First-principles data

Within RPBE//rev-vdW-DF2, the reaction N2H4* → 2 NH2* on Ru(0001) precovered with 5.9 O per nm² (1.02 nm² cell) is found to have an ETS − EIS, with the adsorbed reactant as initial state of 0.42 eV, a reverse activation energy relative to the separately adsorbed products of 1.41 eV and a change in apparent activation energy relative to the clean surface, both measured from the gas phase of 0.03 eV.

Mo(CH₂CHCHCH₂)₃(a) → Mo(CH₂CHCHCH₂)₂(CH₂CHCHCH)(a) + H(a) on the Mo(110) surface with a preadsorbed hydrogen density of 11.4 atoms/nm² (1.75 nm² cell) was studied in optB88-vdW//rev-vdW-DF2 (remark: the same calculation in rev-vdW-DF2 missed its lab check on clean surfaces' barriers; the barrier may be far too high, as the path may not begin at the reactant's lowest pose), where its ETS − EIS, with the adsorbed reactant as initial state equals 1.10 eV and its ETS relative to the gas-phase reactant equals -1.62 eV.

Within optB88-vdW//rev-vdW-DF2, the reaction Rh(CH2CHCHCH2)(Cp)* → Rh(Cp)* + CH2CHCHCH2* on Rh(211) precovered with 7.9 O per nm² (1.78 nm² cell) (remark: the same calculation in rev-vdW-DF2 missed its lab check on clean surfaces' barriers; the surface itself rearranges; the layer rearranges into a higher form than its reference, and a lower one may exist; only an estimate, as no saddle converged) is found to have an ETS − EIS, with the adsorbed reactant as initial state of 0.40 eV and an ETS relative to the gas-phase reactant of -1.64 eV.

decomposition of adsorbed CH₃C(O)₂CHC(C)O to adsorbed CH₃C(O)₂CHCO and adsorbed atomic carbon on the Ir(100) surface was studied in RPBE//rev-vdW-DF2, where its ETS − EIS, with the adsorbed reactant as initial state equals 1.02 eV.